Simulation summary

ZrNbAs [Pnma] by r²SCAN → electrons per atom (filled shells, As 4p) 3.6, band centre from the Fermi level (filled shells, As 4p) -4.65 eV
triclinic Na3BiO(OH)4·2H2O [#2] by r²SCAN+rVV10 → elastic constant (C44) 7.8 GPa, elastic constant (C55) 9.0 GPa, elastic constant (C66) 34.1 GPa, elastic constant (C14) -1.6 GPa, elastic constant (C15) 1.3 GPa, elastic constant (C16) 2.3 GPa
Na3NbF7 [Cm] by r²SCAN shifted to the HSE06 gap → refractive index at 589 nm (at 14° from a) 1.44, refractive index at 589 nm (along b) 1.46, refractive index at 589 nm (at 47° from c) 1.47
hexagonal Rh6SrSb4 [#187] by r²SCAN → unscreened plasma energy of free electrons 3.01 eV, least unscreened plasma energy over polarisations 2.93 eV, lowest plasmon 17.77 eV, sunlight absorbed by an opaque piece 47 %, daylight through a 10 nm film 22 %, width of hyperbolic range 0.00 eV
monoclinic KWO8P2 [#14] by r²SCAN+U → mean Bader basin volume (K) 20.4 Å³, mean Bader basin volume (W) 10.2 Å³, mean Bader basin volume (P) 2.8 Å³, mean Bader basin volume (O) 16.5 Å³
tetragonal Pt2Zr2Ge [#127] by r²SCAN → states at Fermi level with spin-orbit coupling 0.40 per eV per atom
tetragonal Ir6WNb [#123] by r²SCAN → permittivity at 633 nm (ε1) 20, permittivity at 633 nm (ε2) 45
monoclinic CsSb2F7 [#15] by r²SCAN → electron density of states mass 6.7 m_e, effective density of conduction states at 300 K 4.4e+20 per cm³, distance to the next conduction band 0.00 eV, hole mass 5.9 m_e, hole density of states mass 5.4 m_e, effective density of valence states at 300 K 3.2e+20 per cm³
tetragonal HgTh2 [#140] by r²SCAN → unscreened plasma energy of free electrons 4.06 eV, least unscreened plasma energy over polarisations 3.72 eV, plasmonic quality −ε1/ε2 at 633 nm 0.78, sunlight absorbed by an opaque piece 27 %, daylight through a 10 nm film 18 %, mean interband ε2 from 800 to 2500 nm 66
rhombohedral Mg9LaCa2 [#166] by r²SCAN → energy of formation -0.10 eV/atom
hexagonal AuTa4C2S [#187] by r²SCAN → elastic constant (C11) 363 GPa, elastic constant (C12) 111 GPa, elastic constant (C13) 178 GPa, elastic constant (C33) 366 GPa, elastic constant (C44) 116 GPa
hexagonal Cu3Co2Hf3 [#189] by r²SCAN → log moment slope with log volume 5.05, hydrostatic bulk modulus 143 GPa
tetragonal Y2SbTe [#123] by r²SCAN+rVV10 → elastic constant (C11) 118 GPa, elastic constant (C12) 68.8 GPa, elastic constant (C13) 16.7 GPa, elastic constant (C33) 172 GPa, elastic constant (C44) 24.9 GPa, elastic constant (C66) 76.5 GPa
tetragonal Ru5Ta2TiB2 [#127] by r²SCAN (remark: metallic, and in good metals electrons carry most of the heat) → bulk over shear modulus 1.75, longitudinal sound speed 6.52 km/s, transverse sound speed 3.71 km/s, mean sound speed 4.13 km/s, Debye temperature 524 K, minimum lattice thermal conductivity 1.4 W/(m K)
hexagonal Ni16Zr3Pr5As12 [#189] by r²SCAN → mean Bader basin volume (Pr) 18.9 Å³, mean Bader basin volume (Zr) 13.3 Å³, mean Bader basin volume (Ni) 13.1 Å³, mean Bader basin volume (As) 18.7 Å³
rhombohedral Al7Hf6 [#166] by r²SCAN → interband ε2 (0.5 eV) 65, interband ε2 (0.75 eV) 55, interband ε2 (1 eV) 42, interband ε2 (1.25 eV) 39, interband ε2 (1.5 eV) 34, interband ε2 (2 eV) 27